Simulation summary

crystal & symmetry & case & theory & surface energy per unit area [J m⁻²] \\
\hline
Hf$_{5}$Te$_{4}$ & I4/m & (101)-oriented surface, t$_{film}$ = 10.5 Å & DFT-r2SCAN & 1.17 \\